First-principles data

With PBEsol, we obtain for TiNbCu2 [P4mm, No. 99] a volume of 14 Å³/atom.
Calculations on Mg3Zn2O5 [Immm, No. 71] with MACE-MPA-0 (machine-learned potential) yield a volume of 10 Å³/atom.
With SevenNet-l3i5 (machine-learned potential), we obtain for Ta3VZr4C4N4 [P3m1] a volume of 12 Å³/atom.
Calculations on Ga2TeSe [P3m1] with PBE+D3(BJ) yield a volume of 27 Å³/atom.